{"formula": "Bi4STe5", "sg": "Cm", "xc": "MACE-MPA-0+D3(BJ) (machine-learned potential)", "volume [Å³ per atom]": 32.6}
{"formula": "LaNi", "sg": "Cmcm", "xc": "PBEsol", "volume [Å³ per atom]": 21.7}
{"formula": "TiTaO4", "sg": "Pnc2", "xc": "PBEsol", "remark": "doubtful", "energy relative to the P21/c order [meV/atom]": 5.412}
{"formula": "half-Heusler ZrPtPb", "xc": "vdW-DF3-opt2", "elastic constant C44 [GPa]": 59.93, "Poisson's ratio (Hill average)": 0.315, "longitudinal speed of sound in a polycrystal [km/s]": 4.080, "transverse speed of sound in a polycrystal [km/s]": 2.118, "elastic Debye temperature [K]": 250.3}
{"formula": "Li3AgH4Se4", "sg": "P2", "xc": "PET-OMAD-S (machine-learned potential)", "remark": "doubtful: it relaxed to a cell whose proportions differ from the given one's by over 8%", "formation energy [eV per atom]": -0.48}
{"formula": "pyrite-type GeN2", "sg": "Pa-3", "case": "+0.5% biaxial strain in the (001) plane", "xc": "PBEsol", "hole mass (harmonic mean over directions) [m_e]": 0.487, "energy relative to the unstrained cell [meV/atom]": 0.687, "mean in-plane stress, positive in tension [GPa]": 2.842}
{"formula": "CdHg2Zn3Se6", "sg": "Pmm2", "xc": "HSE06", "formation energy [eV per atom]": -0.65}
{"formula": "NiAs-type IrSn", "sg": "P63/mmc", "case": "(11-20)-plane biaxial strain: -1.5%", "xc": "PBEsol", "density of states within about 0.2 eV of the Fermi level [states/eV per atom]": 0.414, "mean Fermi velocity [10⁵ m/s]": 7.443, "energy relative to the unstrained cell [meV/atom]": 7.208, "mean in-plane stress, positive in tension [GPa]": -3.593}
{"formula": "Sr2ScAgO6", "sg": "Fm-3m", "xc": "MACE-MPA-0 (machine-learned potential)", "longitudinal speed of sound in a polycrystal [km/s]": 6.007, "transverse speed of sound in a polycrystal [km/s]": 3.198, "elastic Debye temperature [K]": 447.0}
{"formula": "VCrCo6", "sg": "P-6m2", "xc": "WC", "density of states within about 0.2 eV of the Fermi level [states/eV per atom]": 0.953}
{"formula": "Sr2Ca2Sb2Te", "sg": "I4/mmm", "xc": "r²SCAN+rVV10", "volume [Å³ per atom]": 38.5}
{"formula": "AgGaS2", "sg": "R-3m", "case": "using the AgInS2 cell parameters", "xc": "rMS-RPBEl", "calculated smallest direct gap [eV]": 0.531, "expt.": "unstrained AgGaS2 (chalcopyrite, I-42d): band gap 2.55 eV"}